Computed values

When Fe₄Cu₂PtNi (Amm2, orthorhombic) is calculated with PET-OMat-S (machine-learned potential), the bulk modulus is 164 GPa. When Ge incorporated on the As sublattice in chalcopyrite MgSiAs₂ (substituted fraction x = 1/16) is calculated with r²SCAN, the net spin moment of the cell is 0.998 μB and the largest spin moment on one atom is 0.275 μB. We ran GGA-PBE on Sc incorporated on the Zr sublattice (site 2 of 3) in HfZr₃CN₃ (R3m, rhombohedral) (substituted fraction x = 1/12) and found that its lattice constant a is 3.259 Å, its lattice constant c is 31.94 Å, its mean distance from the doped site to its 6 nearest neighbours is 2.330 Å and its change in volume per atom is -0.257 %. When a sheet of In8Se5S3 is calculated with GGA-PBE, the formation energy is -0.5 eV per atom. We ran PET-OMat-S (machine-learned potential) on Ga₂Al₂P₃Cl₃ (C2, monoclinic) and found that its formation energy is -0.6 eV per atom. When SiO₂ (P1, triclinic) is calculated with GGA-PBE, the calculated widest gap near the Fermi level is 5.747 eV and the calculated gap between filled and empty levels is 5.747 eV. In experiments on SiO2 (amorphous, fused silica), the band gap is 9.0 eV (298 K). We ran GGA-PBEsol on Cu (1 1 0) (13.9-Å-thick slab) and found that its work function is 4.5 eV. In the lab, it shows a work function of 4.48 eV (fcc, single crystal, (110) face, photoemission). When zinc-blende SnGe (1 1 0) (H-terminated 11.0 Å slab) is calculated with optB88-vdW, the electron affinity is 4.4 eV. We ran LDA on P incorporated on the S sublattice in InAlS₃ (R3c, rhombohedral) (substituted fraction x = 1/18) (remark: doubtful) and found that its net spin moment of the cell is 0.121 μB and its largest spin moment on one atom is 0.030 μB. We ran HSE on a 2D sheet of Bi₃Sb₃Se₃Te₅S (remark: doubtful) and found that its ionization energy is 5.4 eV. When TaPO₅ (P4/nmm, tetragonal) is calculated with GGA-PBEsol, the mean electronic relative permittivity is 4.105, the long-wavelength refractive index (mean over directions) is 2.026 and the birefringence (extraordinary less ordinary index) is 0.079. When a neutral N vacancy defect (site 3 of 8) in GeSi₂N₄ (Pm, monoclinic) (periodic cell with 28 atoms) is calculated with GGA-PBE, the mean outward shift of the defect site's first shell of neighbours is -0.083 Å and the largest shift of a host atom is 0.175 Å. When HfNbO₄ (P4̄m2, tetragonal) is calculated with r2SCAN+rVV10 (remark: doubtful), the density of states within about 0.4 eV of the Fermi level is 0.516 states/eV per atom. When Cu substituting for Zn in Ni3Zn (Pm-3m) (25% Cu) is calculated with SCAN, the density of states within about 0.4 eV of the Fermi level is 0.858 states/eV per atom, the spin polarisation near the Fermi level is -52.11 %, the net spin moment of the cell is 5.959 μB and the largest spin moment on one atom is 0.522 μB. We ran SevenNet-l3i5 (machine-learned potential) on HfTiO₄ (Pc, monoclinic) (remark: doubtful) and found that its volume is 11 Å³ per atom. When PdSeS (1 0 0) (Pca2₁, orthorhombic) (11.5-Å-thick slab) is calculated with r²SCAN (remark: doubtful: it includes the strain energy of another functional's geometry), the surface energy is 0.6 J/m². We ran WC on GaN (101̄0) (11.0-Å-thick slab) and found that its surface energy is 1.8 J/m². We ran PBEsol+D3 on the (010) surface of LiB2C4 (Amm2) (11.8 Å film) (remark: doubtful: it includes the strain energy of another functional's geometry) and found that its surface energy is 4.1 J/m². We ran GGA-PBE on a 2D sheet of C₄AsP₃Te₂ (remark: doubtful: it includes the strain energy of another functional's geometry) and found that its energy of mixing from C2As2Te and C2P2Te as such sheets is -1.010 meV/atom. When zinc-blende ZnS (F4̄3m, cubic) is calculated with r²SCAN, the calculated band gap is 2.5 eV. In experiments on it, the band gap is 3.6 eV (β, 0 K). We ran PBE+rVV10L+U on a 2D sheet of VOBr and found that its largest spin moment on one atom is 1.989 μB. When a neutral Ag vacancy defect in ReAg₂Cl₆ (R3̄, rhombohedral) (periodic cell with 36 atoms) is calculated with rVV10 (remark: not the ground state), the calculated widest gap near the Fermi level is 0.536 eV and the calculated gap between filled and empty levels is 0.000 eV. We ran LDA on a (001) film of TiAl2 (about 12 Å thick, with Ge for the outermost Al) and found that its mean distance to the nearest neighbour is 2.697 Å, its height between the outermost atoms is 10.19 Å and its distance from a replaced site to the nearest atom of the rest of the film is 2.766 Å. When the (1 0 0) surface of rutile (TiO₂) (4.6-Å-thick slab) is calculated with MACE-MPA-0+D3(BJ) (machine-learned potential), the surface energy is 1.0 J/m². Experiment gives TiO2 (rutile, P42/mnm) a mean surface energy of 2.2 J/m² (calorimetry).